Computed values

| Crystal | Symmetry | System | Theory | Remark | Surface energy [J/m2] |
|---|---|---|---|---|---|
| trigonal Sr₂AgCdSnBi(101̄1) surface | P3m1 | - | r2SCAN | - | 0.56 |
| rhombohedral Nb₄Mn₄Fe₉Os₃Ge₄(123̄2) surface | R3 | - | r2SCAN+rVV10 | - | 2.61 |
| orthorhombic CrGa(100) surface | Pnma | - | r2SCAN | - | 1.14 |
| tetragonal Be₁₃Si₃B₆C₂(100) surface | P4̄m2 | - | r2SCAN | - | 1.84 |
| K3SnOF5 | P21 | (10-1) surface | r2SCAN | - | 0.33 |
| VGe | P213 | (210) surface | r2SCAN | - | 1.75 |
| cubic V₂CrAl(100) surface | F4̄3m | - | r2SCAN | - | 2.15 |
| ZrRh4Ir | P4/mmm | (001) surface | r2SCAN | - | 2.57 |
| YRhSb | Pnma | (101) surface | r2SCAN | - | 1.12 |
| D024 HfPt₃(0001) surface | P6₃/mmc | - | r2SCAN | - | 1.97 |
| orthorhombic Be₂BCN(201) surface | Pmmn | - | r2SCAN | - | 0.68 |
| NiFe2O4 | C2/m | (130) surface | r2SCAN+U | may be polar | 1.49 |
| tetragonal LuMn₄C₄(110) surface | I4/m | - | r2SCAN | - | 2.16 |
| monoclinic Ca₅Nb₃O₁₂(010) surface | P2₁/c | - | r2SCAN | - | 1.05 |
| tetragonal ZrTi₃Mn₄Fe₄(001) surface | P4̄m2 | - | r2SCAN | - | 2.63 |
| Mg3ZrB6O14 | Cm | (201) surface | r2SCAN | - | 1.25 |
| cubic ScIr₆SnB(111) surface | F4̄3m | - | r2SCAN | - | 2.23 |
| tetragonal CoGa₃(101) surface | P4₂/mnm | no spin | r2SCAN | - | 1.20 |
| monoclinic K₂CdO(O₂) | Cc | (110) surface | r2SCAN+rVV10 | may be polar | 0.57 |
| orthorhombic Fe₂GeO₅(010) surface | Pnnm | - | r2SCAN | - | 0.59 |
| Mn5CoGe2 | Amm2 | (011) surface | r2SCAN | - | 1.21 |
| cubic Mn₆GaSiC₂(100) surface | Fm3̄m | - | r2SCAN | - | 1.43 |
| orthorhombic WTeO₆(101) surface | Imma | - | r2SCAN | - | 0.77 |
| monoclinic ordered FeAs₀.₅P₀.₅(011) surface | P2₁/m | - | PBEsol | - | 1.65 |